formula & space group & system & method & remark & result \\
\hline
AuSn$_2$ & No. 58 & +4.5% biaxial strain in the (010) plane, other dimensions held & DFT (r2SCAN) & - & lowest optical phonon at the zone centre (negative if imaginary) 45.26 cm⁻¹ \\
K2PtS2 & Cmc21 & - & DFT (r2SCAN) & - & lowest optical phonon at the zone centre (negative if imaginary) 21.51 cm⁻¹; mean electronic relative permittivity 4.847; long-wavelength refractive index (mean over directions) 2.202 \\
MgCd$_3$SeTe$_3$ & No. 156 & +1.5% uniaxial strain along [11-20], other dimensions held & hybrid DFT (HSE06) & - & lowest optical phonon at the zone centre (negative if imaginary) 26.48 cm⁻¹ \\
Ni$_4$Zn$_3$Al & No. 139 & at 7.5 GPa & hybrid DFT (HSE06) & - & lowest optical phonon at the zone centre (negative if imaginary) 171.1 cm⁻¹ \\
CuNbO3 & R-3 & - & MACE-MPA-0 (machine-learned potential) & - & lowest optical phonon at the zone centre (negative if imaginary) 70.74 cm⁻¹ \\
Ga$_2$Al$_2$BSb$_5$ & No. 160 & - & PET-OMAD-S (machine-learned potential) & - & lowest optical phonon at the zone centre (negative if imaginary) 32.53 cm⁻¹ \\
In$_2$SnTeO$_8$ & No. 65 & at 2 GPa & DFT (PBEsol) & - & lowest optical phonon at the zone centre (negative if imaginary) 68.06 cm⁻¹ \\
BGa3Al4N8 & P3m1 & - & PET-MAD-S 1.6 (machine-learned potential) & - & lowest optical phonon at the zone centre (negative if imaginary) 70.97 cm⁻¹ \\
Al$_2$PbBr$_6$ & No. 146 & on the lattice of Ga2PbBr6 & DFT-LDA & - & lowest optical phonon at the zone centre (negative if imaginary) 32.20 cm⁻¹ \\
Ga$_4$As$_2$BiP & No. 82 & +1.6% biaxial strain in the (110) plane & vdW-DF2 & - & lowest optical phonon at the zone centre (negative if imaginary) 54.50 cm⁻¹ \\
BaBiO$_2$I & No. 107 & +2.25% shear strain between [100] and [001] & DFT (PBEsol) & - & lowest optical phonon at the zone centre (negative if imaginary) 53.87 cm⁻¹; mean electronic relative permittivity 5.881; long-wavelength refractive index (mean over directions) 2.425 \\
TaCu$_3$ & No. 221 & - & rVV10 & - & lowest optical phonon at the zone centre (negative if imaginary) 106.8 cm⁻¹ \\
Pt$_2$Cu$_5$Ni & No. 139 & +2% biaxial strain in the (100) plane & PET-OMAD-S (machine-learned potential) & - & lowest optical phonon at the zone centre (negative if imaginary) 50.72 cm⁻¹ \\
CsCu$_3$Se$_2$ & No. 164 & - & DFT (r2SCAN) & - & lowest optical phonon at the zone centre (negative if imaginary) 48.37 cm⁻¹; mean lattice thermal conductivity at 300 K 1.054 W/(m K); lattice thermal conductivity across the c axis at 300 K 1.105 W/(m K); lattice thermal conductivity along the c axis at 300 K 0.954 W/(m K); mean lattice thermal conductivity at 300 K with a single isotope of each element 1.056 W/(m K) \\
NbTe$_2$Br$_2$ & No. 2 & on the lattice of NbSe2Br2 & r2SCAN+D3(BJ) & - & lowest optical phonon at the zone centre (negative if imaginary) 69.26 cm⁻¹ \\
chalcopyrite CuTlSe$_2$ & - & - & PET-OMat-S (machine-learned potential) & - & lowest optical phonon at the zone centre (negative if imaginary) 44.62 cm⁻¹ \\
WGe$_2$ (tungsten digermanide) & No. 139 & - & DFT (PBEsol) & - & lowest optical phonon at the zone centre (negative if imaginary) 172.3 cm⁻¹ \\
B1 hafnium(III) nitride & - & +5.4% shear strain between [001] and [110] & DFT (PBEsol) & - & lowest optical phonon at the zone centre (negative if imaginary) 507.7 cm⁻¹ \\
ScIrCu & No. 63 & - & DFT (r2SCAN) & - & lowest optical phonon at the zone centre (negative if imaginary) 91.35 cm⁻¹ \\
FeB-type hafnium monosilicide & - & +3.38% shear strain between [010] and [100] & PET-MAD-S 1.6 (machine-learned potential) & - & lowest optical phonon at the zone centre (negative if imaginary) 106.9 cm⁻¹ \\
Sr$_3$Ga$_2$O$_6$ & No. 139 & - & DFT (PBEsol) & - & lowest optical phonon at the zone centre (negative if imaginary) 83.13 cm⁻¹; mean electronic relative permittivity 4.209; mean lattice thermal conductivity at 300 K 4.681 W/(m K); lattice thermal conductivity across the c axis at 300 K 5.078 W/(m K); lattice thermal conductivity along the c axis at 300 K 3.888 W/(m K); mean lattice thermal conductivity at 300 K with a single isotope of each element 4.689 W/(m K) \\
BaYCa$_2$Pt & No. 123 & - & DFT (PBEsol) & - & lowest optical phonon at the zone centre (negative if imaginary) 41.26 cm⁻¹ \\
NbIr$_2$ & No. 139 & - & vdW-DF & - & lowest optical phonon at the zone centre (negative if imaginary) 59.45 cm⁻¹ \\
Al$_2$SbAs & No. 123 & - & hybrid DFT (HSE06) & doubtful & lowest optical phonon at the zone centre (negative if imaginary) -102.1 cm⁻¹ \\